1. hexagonal Zn$_{2}$Ru$_{12}$P$_{7}$ in No. 174: r2SCAN average Ru Bader charge 0.04 e, average Zn Bader charge 0.46 e, average P Bader charge -0.19 e
2. ZrMo2Al4 in I4/mmm: r2SCAN average Zr Bader charge 1.31 e, average Mo Bader charge -1.14 e, average Al Bader charge 0.24 e
3. monoclinic Li$_{5}$NaAt$_{6}$ in No. 12: r2SCAN+rVV10 average Na Bader charge 0.85 e, average Li Bader charge 0.91 e, average At Bader charge -0.90 e
4. monoclinic VSb$_{3}$P$_{4}$O$_{16}$ in No. 6: r2SCAN+U average V Bader charge 2.06 e, average Sb Bader charge 2.14 e, average P Bader charge 3.87 e, average O Bader charge -1.50 e
5. monoclinic Fr$_{6}$H$_{5}$I in No. 12: r2SCAN+rVV10 average Fr Bader charge 0.77 e, average H Bader charge -0.76 e, average I Bader charge -0.80 e
6. monoclinic BiPd$_{2}$BaAs in No. 11: r2SCAN average Ba Bader charge 1.31 e, average Pd Bader charge -0.45 e, average Bi Bader charge -0.04 e, average As Bader charge -0.36 e
7. Pt3Bi2Sb in Cmcm: r2SCAN average Pt Bader charge -0.70 e, average Bi Bader charge 0.68 e, average Sb Bader charge 0.74 e
8. CaYZnGa in F-43m: r2SCAN average Ca Bader charge 1.30 e, average Y Bader charge 1.47 e, average Zn Bader charge -1.11 e, average Ga Bader charge -1.66 e
9. triclinic C$_{7}$H$_{14}$ClNO$_{6}$ in No. 2: r2SCAN+rVV10 average C Bader charge 0.65 e, average H Bader charge 0.25 e, average O Bader charge -1.12 e, average N Bader charge -0.61 e, average Cl Bader charge -0.74 e
10. tetragonal PtNiCaSi$_{2}$ in No. 119: r2SCAN average Ca Bader charge 1.41 e, average Ni Bader charge -0.28 e, average Pt Bader charge -1.77 e, average Si Bader charge 0.32 e
11. ZnBeF4 in I-4: r2SCAN average Zn Bader charge 1.52 e, average Be Bader charge 1.78 e, average F Bader charge -0.83 e
12. trigonal HgLaNaF$_{6}$ in No. 143: r2SCAN average Na Bader charge 0.91 e, average La Bader charge 2.37 e, average Hg Bader charge 1.38 e, average F Bader charge -0.78 e
13. AsI3F6 in P-1: r2SCAN+rVV10 average As Bader charge 3.25 e, average I Bader charge 0.32 e, average F Bader charge -0.70 e
14. hexagonal Al$_{2}$AuPtZr$_{2}$ in No. 187: r2SCAN average Zr Bader charge 1.56 e, average Pt Bader charge -3.19 e, average Au Bader charge -2.77 e, average Al Bader charge 1.42 e
15. rhombohedral ZnK2Rb2Sb2 in R-3m, no. 166: r2SCAN+rVV10 average Rb Bader charge 0.73 e, average K Bader charge 0.76 e, average Zn Bader charge -0.13 e, average Sb Bader charge -1.42 e
16. trigonal AlZnCu$_{4}$Hf$_{2}$ in No. 164: r2SCAN average Hf Bader charge 1.61 e, average Cu Bader charge -1.10 e, average Zn Bader charge -0.06 e, average Al Bader charge 1.25 e
17. trigonal Rh$_{2}$Ni$_{2}$La$_{3}$As$_{4}$ in No. 164: r2SCAN average La Bader charge 1.55 e, average Ni Bader charge -0.40 e, average Rh Bader charge -0.31 e, average As Bader charge -0.81 e
18. triclinic IrCu$_{2}$AgCl$_{8}$ in No. 2: r2SCAN+U average Ag Bader charge 0.78 e, average Cu Bader charge 0.76 e, average Ir Bader charge 1.18 e, average Cl Bader charge -0.44 e
19. Hf2NiP in P21/m: r2SCAN average Hf Bader charge 1.53 e, average Ni Bader charge -1.40 e, average P Bader charge -1.67 e
20. tetragonal Bi$_{2}$Sn$_{2}$Hg in No. 127: r2SCAN+rVV10 average Hg Bader charge -0.19 e, average Sn Bader charge 0.19 e, average Bi Bader charge -0.09 e
21. monoclinic PuBa$_{2}$K$_{3}$O$_{6}$ in No. 12: r2SCAN+U average K Bader charge 0.82 e, average Ba Bader charge 1.51 e, average Pu Bader charge 2.52 e, average O Bader charge -1.33 e
22. monoclinic C$_{12}$H$_{14}$N$_{2}$NiO$_{4}$ in No. 15: r2SCAN+rVV10 average N Bader charge -1.11 e, average H Bader charge 0.11 e, average Ni Bader charge 1.24 e, average C Bader charge 0.37 e, average O Bader charge -1.25 e
23. hexagonal Ga$_{2}$MnSc$_{6}$ in No. 189: r2SCAN average Sc Bader charge 1.25 e, average Mn Bader charge -2.97 e, average Ga Bader charge -2.28 e
24. tetragonal Co$_{8}$Mn$_{4}$Sm in No. 139: r2SCAN average Sm Bader charge 1.51 e, average Mn Bader charge 0.19 e, average Co Bader charge -0.29 e
25. tetragonal Al$_{2}$InHf$_{9}$ in No. 123: r2SCAN average Hf Bader charge 0.35 e, average In Bader charge -1.29 e, average Al Bader charge -0.93 e
26. NbS$_{3}$-I: r2SCAN+rVV10 average Nb Bader charge 1.75 e, average S Bader charge -0.58 e
27. hexagonal Ga$_{2}$Pd$_{3}$La in No. 191: r2SCAN average La Bader charge 1.59 e, average Pd Bader charge -0.71 e, average Ga Bader charge 0.27 e
28. tetragonal Ga$_{2}$YLa in No. 123: r2SCAN average La Bader charge 1.17 e, average Y Bader charge 1.48 e, average Ga Bader charge -1.32 e
29. CuPt2Se4 in Fd-3m: r2SCAN average Cu Bader charge 0.42 e, average Pt Bader charge 0.19 e, average Se Bader charge -0.20 e
30. LiCe(CN2)2 in P21/m: r2SCAN average Li Bader charge 0.89 e, average Ce Bader charge 2.15 e, average C Bader charge 1.73 e, average N Bader charge -1.62 e
31. orthorhombic Pt$_{5}$RhMn$_{2}$ in No. 55: r2SCAN average Mn Bader charge 1.09 e, average Rh Bader charge -0.06 e, average Pt Bader charge -0.43 e
32. triclinic C$_{18}$H$_{26}$K$_{2}$N$_{2}$O$_{4}$S$_{4}$ in No. 2: r2SCAN+rVV10 average K Bader charge 0.86 e, average C Bader charge 0.05 e, average O Bader charge -1.25 e, average N Bader charge -1.24 e, average H Bader charge 0.22 e, average S Bader charge -0.24 e